Simulation summary

Crystal  Symmetry  Method  NN In–In separation [Å]  Nearest-neighbour bond length d(Ti–In) [Å]
tetragonal TiIn₃  I4/mmm, No. 139  r2SCAN  2.96  2.96